First-principles data

r²SCAN predicts that an O atom (bonded to 1 In, 1 Ga and 1 Zn; 3.48 Å from the defect) at interstitial H (charge -1; as a hydroxyl; nearest metals Zn at 2.4 Å, In at 2.6 Å, In at 2.6 Å, In at 2.9 Å and Zn at 3.2 Å) in underdense amorphous InGaZnO<sub>4</sub> of density 4.75 g/cm³ (remark: such values missed their lab check; a learned potential made the glass; it may ionize in a larger cell; metals trap two of the electrons, and in HSE06 such forms are almost never as stable as charge +1) has a nuclear quadrupole coupling constant C_Q of ¹⁷O of 6.10 MHz and an asymmetry parameter η of the electric field gradient tensor of 0.55.